Formula, Space group, System, Method, Remark, Result
Cl/Rh(100) with 3.5 Cl atoms nm⁻² adsorbed on the originally clean surface, -, "reaction 1/2 Cl2(g) → Cl(surface), cell area 1.15 nm²", RPBE//r²SCAN+rVV10, r2SCAN+rVV10 missed its lab check, mean energy of reaction for building up this coverage from zero -1.80 eV; mean reaction energy between 0.9 nm⁻² and this coverage -1.79 eV
non-crystalline Ga2O3, -, "O atom (bonded to 3 Ga at 1.82 to 2.00 Å) (the lower in coupling of 2 such), undefected host, quenched structure no. 7", HSE06 on r²SCAN geometries, such values missed their lab check; a learned potential made the glass, nuclear quadrupole coupling constant C_Q of ¹⁷O 6.06 MHz
Ir(cyclo[CCHCHCHCH]) adspecies on the (100) surface of iridium, -, -, optB88-vdW//rev-vdW-DF2, "the same calculation in rev-vdW-DF2 missed its lab check; an adsorbate's ring lies on the surface, and has nearly left its metal", "formation energy relative to Ir(s), CH4(g) and H2(g) 4.78 eV"
bare rutile SnO2(110), -, "ordered monolayer of the carboxylic acid C3H6O2 (R-COOH → RCOO* + H*, R = ethyl, H* on a surface anion), 2.33 molecules per nm², 1 per cell", BEEF-vdW on rev-vdW-DF2 geometries, this kind of calculation missed its lab check; sensitive to the slab's thickness; such changes were mostly too negative, Φ_coated − Φ_uncoated (step in E_vac at zero band bending) -2.09 eV
wurtzite AlN, P63mc, "vanadium (V, which isn't a vacancy) on Al's site, charge +1, spin 1/2, about Cs symmetry, nucleus: N with 1 V at 1.91 Å and 3 Al at 1.92 to 1.93 Å, 1.91 Å from the atom with the most spin, mean of 3 alike", HSE06, sensitive to the k-mesh, isotropic part of the nitrogen-14 hyperfine tensor -3.79 MHz; nitrogen-14 anisotropic hyperfine parameter (A∥ − a)/2 1.59 MHz; quadrupolar coupling constant C_Q for nitrogen-14 -0.44 MHz; η 0.68; local spin population from Voronoi analysis 0.004 electrons; l = 0 projected spin population in the atom's PAW sphere -0.001 electrons
beta-Si3N4, P6_3/m, "complex of C at the Si position and C at the Si position, lowest-energy structure taken separately for each charge", HSE06, the pair may not be bound; its two charges lie on unlike sites or axes; not checked against measurements, "(0/-2) charge transition level above the VBM at -1.5% hydrostatic volume change 3.236 eV; (0/-2) charge transition level above the VBM at +1.5% hydrostatic volume change 3.187 eV; ε(0/-2) − E_VBM at -2% biaxial (001) strain 3.037 eV; ε(0/-2) − E_VBM at +2% biaxial (001) strain 3.397 eV; CTL (0/-2) from the valence band edge at -1% strain, [100] uniaxial loading, most favourable orientation 3.156 eV; CTL (0/-2) from the valence band edge at +1% strain, [100] uniaxial loading, most favourable orientation 3.223 eV"
amorphous ternary oxide containing gallium and zinc in a mole ratio of 1 to 5, -, "Zn atom (bonded to 4 O; 2.49 Å from the defect) at interstitial H (charge +1; as a hydroxyl; nearest metals Zn at 2.4 Å, Zn at 2.5 Å, Zn at 2.5 Å, Zn at 2.6 Å and Zn at 2.6 Å)", r2SCAN, "such values missed their lab check; a learned potential made the glass; the sign means little, as η is near 1", electric quadrupole interaction constant C_Q(⁶⁷Zn) -11.2 MHz; quadrupole asymmetry parameter η 0.91
gaseous SiMe3(NiPr2), -, name: (diisopropylamino)trimethylsilane, G0W0@ωB97X-D3(BJ)//ωB97X-D3(BJ), not checked against measurements, "binding energy of occupied level 18 counted down from the HOMO, degenerate levels counted once 21.9 eV; binding energy of occupied level 19 counted down from the HOMO, degenerate levels counted once 22.5 eV; binding energy of occupied level 20 counted down from the HOMO, degenerate levels counted once 23.3 eV; binding energy of occupied level 21 counted down from the HOMO, degenerate levels counted once 24.8 eV; binding energy of occupied level 22 counted down from the HOMO, degenerate levels counted once 27.5 eV"
low-cristobalite SiO2(101) with 4.9 OCH3 per square nanometre, -, "etch step (*O)3Si(OCH3) + H2O(g) → (*O)3Si(OH) + CH3OH(g) (H2O replacing OCH3), in-plane cell area of 1.63 nm²", HSE06-D3(BJ)//r²SCAN+rVV10, -, "calculated initial thin-slab band gap including surface states 6.95 eV; E_HOMO (slab, before reaction, vs. vacuum) -7.59 eV; lowest unoccupied level of the slab relative to the vacuum level before reaction -0.64 eV; calculated HOMO–LUMO gap of the thin slab at the transition state, including surface states 6.80 eV; calculated HOMO–LUMO gap of the thin slab after the step (including surface states, any gaseous product removed) 7.01 eV; top of the slab's occupied states relative to vacuum at the end of the step, with any evolved gas removed -7.69 eV"
interface diffusion of O along the Cu(111)‖3C-SiC(111) coincidence interface (Si-terminated 3C-SiC), -, "13:9 lattice match, 13.9° rotation, strains of -1.4% and -1.4% in SiC", PBEsol, the same calculation in r2SCAN missed its lab check; an idealized interface, E(substitutional O) − E(most stable O state there) 0.13 eV; energy difference between interstitial O and the most stable state of O there 0.00 eV
product complex for the gas-phase ligand-exchange reaction In(CH3)Cl2 + Al(CH3)3 → In(CH3)2Cl + Al(CH3)2Cl, -, S = 0, r²SCAN-D4//ωB97X-D3(BJ), not checked against measurements, 298 K enthalpy referenced to the isolated reactants -179.3 kJ mol⁻¹
Ru(0001) with 1 ML of H in fcc sites, -, "C atom (in a molecule with no bond to the surface; bonded to 3 H and O; 3.7 Å above the adsorbate-free surface's top heavy atom; one of 3 alike) of intact adsorbed Hf(OMe)4, surface concentration Γ = 0.99 nm⁻²", r²SCAN ΔSCF on r²SCAN+rVV10 geometries, "its lab check passed, but had no case like this; the hole is probably overscreened in this small cell", "E_B(C 1s) (E_F = 0, calibrated to one experimental line) 285.97 eV"